DFT results

AlAuTi₂ (P4/mmm, tetragonal)
functional: DFT (r2SCAN)
plasma frequency ωp: 4.75 eV
√⟨v_F²⟩: 5.25 ×10⁵ m/s
bulk resistivity × electron mean free path: 12.4 ×10⁻¹⁶ Ω m²
lowest free-carrier plasma energy: 3.79 eV
maximum Drude plasma frequency: 5.17 eV
figure of merit ρλ along the optimal transport axis: 10.9 ×10⁻¹⁶ Ω m²

Zn4Ga3Al (C2/m)
functional: DFT (r2SCAN)
plasma frequency ωp: 6.99 eV
√⟨v_F²⟩: 10.7 ×10⁵ m/s
bulk resistivity × electron mean free path: 11.6 ×10⁻¹⁶ Ω m²
lowest free-carrier plasma energy: 6.38 eV
maximum Drude plasma frequency: 7.42 eV
figure of merit ρλ along the optimal transport axis: 10.3 ×10⁻¹⁶ Ω m²

Sn4AsTe2S (P2/m)
functional: r2SCAN+rVV10
plasma frequency ωp: 4.15 eV
√⟨v_F²⟩: 7.33 ×10⁵ m/s
bulk resistivity × electron mean free path: 22.7 ×10⁻¹⁶ Ω m²
lowest free-carrier plasma energy: 3.99 eV
maximum Drude plasma frequency: 4.27 eV
figure of merit ρλ along the optimal transport axis: 21.2 ×10⁻¹⁶ Ω m²

BiGaPd₂ (Pmmn, orthorhombic)
functional: DFT (r2SCAN)
plasma frequency ωp: 5.79 eV
√⟨v_F²⟩: 8.18 ×10⁵ m/s
bulk resistivity × electron mean free path: 12.4 ×10⁻¹⁶ Ω m²
lowest free-carrier plasma energy: 4.99 eV
maximum Drude plasma frequency: 6.46 eV
figure of merit ρλ along the optimal transport axis: 9.97 ×10⁻¹⁶ Ω m²

Sc3Pd4Al (I4/mmm)
functional: DFT (r2SCAN)
plasma frequency ωp: 4.95 eV
√⟨v_F²⟩: 5.38 ×10⁵ m/s
bulk resistivity × electron mean free path: 11.4 ×10⁻¹⁶ Ω m²
lowest free-carrier plasma energy: 4.80 eV
maximum Drude plasma frequency: 5.02 eV
figure of merit ρλ along the optimal transport axis: 11.3 ×10⁻¹⁶ Ω m²

InCdMg₆ (P6̄m2, hexagonal)
functional: DFT (r2SCAN)
plasma frequency ωp: 5.92 eV
√⟨v_F²⟩: 9.24 ×10⁵ m/s
bulk resistivity × electron mean free path: 13.8 ×10⁻¹⁶ Ω m²
lowest free-carrier plasma energy: 5.79 eV
maximum Drude plasma frequency: 5.99 eV
figure of merit ρλ along the optimal transport axis: 13.7 ×10⁻¹⁶ Ω m²

FeRh2Pt (P4/mmm)
functional: DFT (r2SCAN)
plasma frequency ωp: 5.97 eV
√⟨v_F²⟩: 5.74 ×10⁵ m/s
bulk resistivity × electron mean free path: 8.75 ×10⁻¹⁶ Ω m²
lowest free-carrier plasma energy: 5.95 eV
maximum Drude plasma frequency: 6.01 eV
figure of merit ρλ along the optimal transport axis: 8.69 ×10⁻¹⁶ Ω m²

Pd₂CeGeSi (I4mm, tetragonal)
functional: DFT (r2SCAN)
plasma frequency ωp: 3.65 eV
√⟨v_F²⟩: 4.06 ×10⁵ m/s
bulk resistivity × electron mean free path: 16.5 ×10⁻¹⁶ Ω m²
lowest free-carrier plasma energy: 3.27 eV
maximum Drude plasma frequency: 4.32 eV
figure of merit ρλ along the optimal transport axis: 12.3 ×10⁻¹⁶ Ω m²

SnY₆Ge₂Te₃ (C2/m, monoclinic)
functional: r2SCAN+rVV10
plasma frequency ωp: 1.70 eV
√⟨v_F²⟩: 4.99 ×10⁵ m/s
bulk resistivity × electron mean free path: 88.8 ×10⁻¹⁶ Ω m²
lowest free-carrier plasma energy: 1.60 eV
maximum Drude plasma frequency: 1.87 eV
figure of merit ρλ along the optimal transport axis: 77.6 ×10⁻¹⁶ Ω m²

Ga₄Au₂PtCa (R3̄m, rhombohedral)
functional: DFT (r2SCAN)
plasma frequency ωp: 6.04 eV
√⟨v_F²⟩: 8.98 ×10⁵ m/s
bulk resistivity × electron mean free path: 12.8 ×10⁻¹⁶ Ω m²
lowest free-carrier plasma energy: 1.92 eV
maximum Drude plasma frequency: 7.27 eV
figure of merit ρλ along the optimal transport axis: 9.07 ×10⁻¹⁶ Ω m²

Hf3CuBi (C2/m)
functional: DFT (r2SCAN)
plasma frequency ωp: 2.64 eV
√⟨v_F²⟩: 2.72 ×10⁵ m/s
bulk resistivity × electron mean free path: 20.5 ×10⁻¹⁶ Ω m²
lowest free-carrier plasma energy: 1.70 eV
maximum Drude plasma frequency: 3.59 eV
figure of merit ρλ along the optimal transport axis: 11.4 ×10⁻¹⁶ Ω m²

TiYBa₂O₆ (Fm3̄m, cubic)
functional: DFT (r2SCAN)
plasma frequency ωp: 1.86 eV
√⟨v_F²⟩: 2.12 ×10⁵ m/s
bulk resistivity × electron mean free path: 31.1 ×10⁻¹⁶ Ω m²
current spin polarisation P: -100 %

cobalt digermanide (Pnnm, orthorhombic)
functional: DFT (r2SCAN)
plasma frequency ωp: 4.65 eV
√⟨v_F²⟩: 7.43 ×10⁵ m/s
bulk resistivity × electron mean free path: 20.2 ×10⁻¹⁶ Ω m²
lowest free-carrier plasma energy: 3.53 eV
maximum Drude plasma frequency: 5.91 eV
figure of merit ρλ along the optimal transport axis: 13.3 ×10⁻¹⁶ Ω m²

Al₄CoLa₂Ge₂ (I4/mmm, tetragonal)
functional: DFT (r2SCAN)
plasma frequency ωp: 2.87 eV
√⟨v_F²⟩: 4.72 ×10⁵ m/s
bulk resistivity × electron mean free path: 32.9 ×10⁻¹⁶ Ω m²
lowest free-carrier plasma energy: 1.24 eV
maximum Drude plasma frequency: 3.40 eV
figure of merit ρλ along the optimal transport axis: 23.7 ×10⁻¹⁶ Ω m²

Al₅CuHf (P4/mmm, tetragonal)
functional: DFT (r2SCAN)
plasma frequency ωp: 6.22 eV
√⟨v_F²⟩: 7.55 ×10⁵ m/s
bulk resistivity × electron mean free path: 10.5 ×10⁻¹⁶ Ω m²
lowest free-carrier plasma energy: 5.56 eV
maximum Drude plasma frequency: 6.53 eV
figure of merit ρλ along the optimal transport axis: 10.1 ×10⁻¹⁶ Ω m²

Ir₃RuNb₄ (Pmmm, orthorhombic)
functional: DFT (r2SCAN)
plasma frequency ωp: 6.86 eV
√⟨v_F²⟩: 5.92 ×10⁵ m/s
bulk resistivity × electron mean free path: 6.68 ×10⁻¹⁶ Ω m²
lowest free-carrier plasma energy: 6.47 eV
maximum Drude plasma frequency: 7.06 eV
figure of merit ρλ along the optimal transport axis: 6.32 ×10⁻¹⁶ Ω m²